First-principles data

V single atom on a free-standing 1H-MoS2 monolayer with a single O-for-S substitution in the top S layer (adatom binding site reached from the lower side) was studied in r2SCAN+rVV10, where its V Bader charge equals 1.06 e, its Hirshfeld magnetic moment of V equals 3.12 μB, its total magnetisation equals 5 μB, its minimum V–S distance equals 2.29 Å and its minimum V–Mo distance equals 2.84 Å.

Within r2SCAN on r2SCAN+rVV10 geometries, a V atom (bonded to O and 3 Cl) of gaseous trichlorooxovanadium (VOCl3) (free molecule) is found to have a net Bader charge of the vanadium atom in the ground state of 1.97 e and an atoms-in-molecules (AIM) charge on V with the core vacancy present and its charge counted of 1.66 e.